Computed values

Task: estimate the mBEEF result for CoPt8 [I4/mmm] (at 5 GPa).
Answer: density of states within about 0.2 eV of the Fermi level 1.022 states/eV per atom, spin polarisation near the Fermi level -14.40 % and largest spin moment on one atom 2.312 μB

Task: estimate the r2SCAN meta-GGA result for LaPd4Au [Cmmm].
Answer: volume 18.9 Å³/atom